DFT results

HSE06 gives a neutral Te vacancy in Sc3Sb2Te in P63/mmc (48-atom cell) an electronic density of states near the Fermi level (within about 0.4 eV) of 0.345 states/eV per atom. WC predicts that the Bi_W defect in α-tungsten trioxide in P4/ncc, no. 130 (1 in 8) (remark: doubtful: it includes the strain energy of another functional's geometry) has a substitutional energy of 8.1 eV. mBEEF gives IrIn2 intermetallic in I4/mcm, no. 140 an electronic density of states near the Fermi level (within about 0.4 eV) of 0.491 states/eV per atom. PBEsol predicts that a (10-10) film of TiV2 (about 13 Å thick, with Ta for the outermost V) has a mean nearest-neighbour (NN) spacing of 2.530 angstrom, a vertical distance between the top and bottom atoms of 11.77 angstrom and a shortest interatomic distance between a substituted site and the remainder of the film of 2.589 angstrom. rMS-RPBEl predicts that FeZn2 in I4/mmm has a magnetic moment of 0.8 μB per atom. AM05 gives a (111) film of YSn3 (about 11 Å thick, with Pb for the outermost Sn) a work function of 3.4 eV. r2SCAN gives the V_O⁰ defect in Ba2HfFeO6 (barium hafnium iron oxide) in Fm-3m, no. 225 (30-atom cell) an electronic density of states near the Fermi level (within about 0.4 eV) of 0.110 states/eV per atom, a spin polarization around the Fermi energy of 99.28 %, a net spin magnetisation per cell of 14 μ_B and a largest atomic spin magnetic moment of 3.877 μ_B. PBEsol predicts that K2MoCl4Br2 in C2/m, no. 12 has an atomic volume of 27 Å³ per atom. HSE06 gives a (110) slab of RhPdZnGa intermetallic in F-43m, no. 216 (4.2 Å film) a calculated energy gap of 0.0 eV. HISS predicts that MoBiF6 (molybdenum bismuth fluoride) in R-3, no. 148 has a calculated energy gap of 4.5 eV. PBEsol gives Pd6HfGe4 (palladium hafnium germanide) in P-6m2, no. 187 a heat of formation of -0.6 eV/atom. PBEsol gives a neutral Hf-on-Ta antisite (site 3 of 3) in HfTa3Nb2N6 in P3m1 (48-atom cell, from the pure elements) a ΔE_f of -1.0 eV. r2SCAN predicts that ordered Sn1.5SiGe0.5N4 in Cm, no. 8 has a bulk modulus B_0 of 226 GPa. PBEsol gives Fe5Pd7 intermetallic in C2/m, no. 12 a magnetic moment of 1.4 μB per atom. RS-DDH predicts that the V_Te⁰ defect (next to 3 Mo) in ordered W0.5Mo0.5SeTe in Pmm2, no. 25 (24-atom cell) has a calculated widest gap in the density of states around E_F of 0.355 eV and a calculated energy separation between the highest filled and lowest empty states of 0.355 eV. PBEsol predicts that the Se_Ge⁰ defect in ordered Y2Ge0.5Sn0.5Se in I-4m2, no. 119 (32-atom cell, from the pure elements) has a ΔE_f of -2.2 eV. r²SCAN+D3(BJ) gives the S_Se⁰ defect (site 1 of 4) in ZrSSe in P3m1, no. 156 (36-atom cell, from the pure elements) a ΔE_f of -0.4 eV. HSE06 predicts that MnCo2Al3 intermetallic in P4/mmm, no. 123 (remark: doubtful: it includes the strain energy of another functional's geometry) has a heat of formation of -0.3 eV/atom. r2SCAN gives the (100) surface of RbO8 in C2/m (14.0 Å film) (remark: doubtful: it includes the strain energy of another functional's geometry) a surface formation energy of 0.1 J/m2. r2SCAN gives a (100) slab of AgTl3Te2 (silver thallium telluride) in P21/c, no. 14 (9.9 Å film) a calculated energy gap of 1.0 eV. PBEsol+D3 gives the (100) surface of K4AgCl5 in I4 (9.5 Å film) a conduction band minimum below the vacuum level of 1.7 eV. r2SCAN predicts that the P_B defect (6-fold site) in iron tetraboride in Pnnm, no. 58 (12.5% P) has an electronic density of states near the Fermi level (within about 0.4 eV) of 0.264 states/eV per atom, a spin polarization around the Fermi energy of -8.98 %, a net spin magnetisation per cell of 1.909 μ_B and a largest atomic spin magnetic moment of 1.133 μ_B. PBEsol predicts that the La_i⁰ defect in La6IrO12 (lanthanum iridium oxide) in R-3, no. 148 (38-atom cell) has a calculated widest gap in the density of states around E_F of 2.256 eV and a calculated energy separation between the highest filled and lowest empty states of 0.000 eV. r2SCAN gives a (010) slab of ScCuSnSe2Te in Cmcm, no. 63 (13.4 Å film) an ionization potential (IP) of 4.1 eV. r²SCAN+D4 gives ordered Ga0.2Al0.8N in I4/m, no. 87 a calculated energy gap of 4.2 eV. PET-MAD-S 1.6 (machine-learned potential) predicts that the (100) surface of La3Bi7 in Cmmm (9.7 Å film) has a surface formation energy of 0.4 J/m2. HSE06 gives the (100) surface of Sc2V3O8 in C2/m (5.0 Å film) an ionization potential (IP) of 1.8 eV. SevenNet-0 (machine-learned potential) predicts that the Ga_P⁰ defect (site 2 of 5) in In3Ga4P5As2 in Cm, no. 8 (42-atom cell, from the pure elements) has a ΔE_f of 1.2 eV. HSE06 predicts that a (11-20) slab of Ti4AlSnC2 (titanium aluminum tin carbide) in P-6m2, no. 187 (7.7 Å film) has a calculated energy gap of 0.0 eV. r²SCAN+D3(BJ)-ATM predicts that N substituting for O (2-fold site) in BaVO3Cl in Pnma (1 in 24) has a net spin magnetisation per cell of 1 μ_B and a largest atomic spin magnetic moment of 0.530 μ_B. PBEsol gives a (100) slab of LaCu2GaGe (lanthanum copper gallium germanide) in P4/nmm, no. 129 (6.3 Å film) a surface formation energy of 1.4 J/m2. r2SCAN gives the N_O defect (4-fold site) in barium carbonate in Imm2, no. 44 (1 in 18) a calculated widest gap in the density of states around E_F of 2.466 eV and a calculated energy separation between the highest filled and lowest empty states of 2.315 eV.